Simulation summary

crystal; system; functional; remark; segregation energy from the film's middle (negative if favorable) [eV per Ca]
unsupported 6-cation-layer HfO2 (-111) slab cleaved from the monoclinic P21/c phase; no surface passivation, Ca incorporated on Hf sites of the second cation layer from the top, 1 per 44 Å² cell along with 1 oxygen vacancy; one-shot HSE06 on r2SCAN+rVV10 orbitals and geometries; the same calculation in r2SCAN+rVV10 missed its lab check; -0.311